Simulation summary

Hf3Si [Pm-3n] / r2SCAN / average Bader volume of Hf: 17.8 Å^3 / average Bader volume of Si: 24.1 Å^3
ScLa$_3$Sb$_2$ [Immm] / r2SCAN+rVV10 / abs(C$_Q$) for Sb: 43.8 MHz / highest nuclear quadrupole resonance frequency of antimony: 12.7 MHz
PtRhNi$_2$Ge$_2$ [P4mm] / r2SCAN / 400–700 nm absorption cross section per volume of a sphere in water in the small-particle limit: 13 μm²/μm³ / 700–1350 nm absorption cross section per volume of a sphere in water in the small-particle limit: 4.1 μm²/μm³
PtEuSbO$_6$ [P-31c] / r2SCAN / m$_e$* (DOS): 8.7 mₑ / N$_c$ at 300 K: 6.5e+20 per cm³ / spacing of the two lowest conduction bands in the spin channel of the CBM: 0.00 eV / energy offset to the CBM of the other spin channel: 2.66 eV / m$_h$: 3.6 mₑ / hole DOS mass m$_{dh}$: 4.6 mₑ